With DFT-r2SCAN, we obtain for CaCl2F8 (space group P4/mcc) a K_0 of 18 GPa.